The aluminum–chromium complex (Al_Si–Crᵢ) in diamond cubic Si (space group Fd3̄m, #227) (charge 0, spin 5/2, about C3v symmetry, nucleus: Si with 4 Si at 2.32 to 2.41 Å and 1 Cr at 2.50 Å, 2.5 Å from the atom with the most spin, mean of 3 alike) was studied in PBEsol on HSE06 geometries (remark: the isotropic part lacks core polarization), where its isotropic ²⁹Si hyperfine coupling a equals 5.32 MHz and its axial ²⁹Si hyperfine coupling b (A∥ = a + 2b) equals 1.01 MHz.